PBEsol on HSE06 geometries predicts that the Ag interstitial in 4H-SiC (4H polytype, charge 0, spin 1/2, about Cs symmetry, nucleus: Si with 4 C at 1.85 to 1.91 Å and 1 Si at 2.44 Å, 2.44 Å from the atom with the most spin) (remark: this charge is never the stable one; the isotropic part lacks core polarization) has an isotropic ²⁹Si hyperfine coupling a of -26.4 MHz and an axial ²⁹Si hyperfine coupling b (A∥ = a + 2b) of -1.08 MHz.